compound & system & theory & remark & quadrupole coupling C_Q of ⁷¹Ga [MHz] \\
\hline
InGaZnO$_4$ in a low-density amorphous state at 5.24 g/cm³ & Ga atom (bonded to 4 O; 3.51 Å from the defect) at interstitial H (charge -1; as H on metal; nearest metals Ga at 1.6 Å, Zn at 2.4 Å, Zn at 2.4 Å, Zn at 2.8 Å and In at 3.0 Å) & LAK on r²SCAN geometries & such values missed their lab check; a learned potential made the glass; usually not the lowest form at this charge & 23.2 \\